Calculated properties

## rhombohedral Al2 Ba1 O6 Sc1 (space group R-3, no. 148)
PBEsol results
average DOS within approximately ±0.2 eV of the Fermi level: 0.898 states/eV per atom

## orthorhombic Hg1 S1 Sn1 (space group Cmcm, no. 63), under 1 GPa pressure
MS-B86bl results
average DOS within approximately ±0.2 eV of the Fermi level: 0.086 states/eV per atom